A platinum substitutional on palladium (site 4 of 4) in Ni3Pd4Co7 (P3m1) (doped with 25% platinum) was studied in HSE, where its density of states within about 0.4 eV of the Fermi level equals 0.332 states/eV per atom, its spin polarisation near the Fermi level equals -24.48 %, its net spin moment of the cell equals 17.96 μB and its largest spin moment on one atom equals 2.316 μB.
A neutral hafnium vacancy defect in AgZrHf (P4/nmm) (24-atom supercell) was studied in r²SCAN, where its density of states within about 0.4 eV of the Fermi level equals 0.849 states/eV per atom.
A germanium substitutional on indium (next to 4 N) in In4N3As (Cm) (substituted fraction x = 1/16) was studied in r2SCAN+SOC, where its density of states within about 0.4 eV of the Fermi level equals 0.082 states/eV per atom.
Within GGA-PBEsol, a bromine substitutional on selenium (5-fold site) in In6IrSe2S (P1) (substituted fraction x = 1/6) (remark: doubtful: the average over energy may be far from the value at the Fermi level itself, and can even change the other way) is found to have a density of states within about 0.4 eV of the Fermi level of 0.195 states/eV per atom.
Within r2SCAN+SOC, the neutral lithium interstitial in SnSi5 (Cmc21) (36-atom supercell) is found to have a density of states within about 0.4 eV of the Fermi level of 0.165 states/eV per atom.
A palladium substitutional on molybdenum in AlB2-type molybdenum diboride (doped with 4.17% palladium) was studied in r²SCAN, where its density of states within about 0.4 eV of the Fermi level equals 0.407 states/eV per atom.
Within HSE06+D3(BJ), the neutral tin self-interstitial in TaSn2TiSe8 (C2/m) (24-atom supercell) is found to have a density of states within about 0.4 eV of the Fermi level of 0.230 states/eV per atom.
A titanium substitutional on tantalum in tantalum disilicide (TaSi2) (P3112) (substituted fraction x = 1/9) was studied in r²SCAN, where its density of states within about 0.4 eV of the Fermi level equals 0.281 states/eV per atom.
A platinum substitutional on gold in AlAuTa2 (Immm) (substituted fraction x = 1/9) was studied in GGA-PBEsol (remark: doubtful: it relaxed to a cell whose proportions differ from the given one's by over 8%), where its density of states within about 0.4 eV of the Fermi level equals 0.611 states/eV per atom.
Cu4RhTi (F-43m) was studied in GGA-PBEsol, where its density of states within about 0.4 eV of the Fermi level equals 0.636 states/eV per atom.
A germanium substitutional on phosphorus in Al2PAs (C2/m) (substituted fraction x = 1/12) was studied in GGA-PBEsol, where its density of states within about 0.4 eV of the Fermi level equals 0.248 states/eV per atom.
Within GGA-PBEsol, the neutral iridium self-interstitial in Ir2Ti2Ca (I4/mmm) (25-atom supercell) is found to have a density of states within about 0.4 eV of the Fermi level of 0.624 states/eV per atom.
Re substituting for Mn (site 3 of 3) in Mn7Fe9 (Pm-3m) (1 in 14) was studied in r²SCAN (remark: doubtful), where its density of states within about 0.4 eV of the Fermi level equals 0.983 states/eV per atom, its spin polarisation near the Fermi level equals 4.01 %, its net spin moment of the cell equals 70.03 μB and its largest spin moment on one atom equals 3.100 μB.
A platinum substitutional on iridium in calcium iridate (CaIrO3) (P6322) (substituted fraction x = 1/6) was studied in HSE, where its density of states within about 0.4 eV of the Fermi level equals 0.244 states/eV per atom.
A neutral H interstitial in RhCo2Pt (P4/mmm) (32-atom cell) was studied in GGA-PBEsol, where its density of states within about 0.4 eV of the Fermi level equals 1.331 states/eV per atom, its spin polarisation near the Fermi level equals -23.25 %, its net spin moment of the cell equals 35.42 μB and its largest spin moment on one atom equals 1.793 μB.
Sn3Sb2Se6 (P-31m) was studied in vdW-DF-cx (remark: doubtful), where its density of states within about 0.4 eV of the Fermi level equals 0.123 states/eV per atom.